DFT results

* Ti2N (space group P63/mmc): r2SCAN ρλ product along [001] 6.390 10⁻¹⁶ Ω m²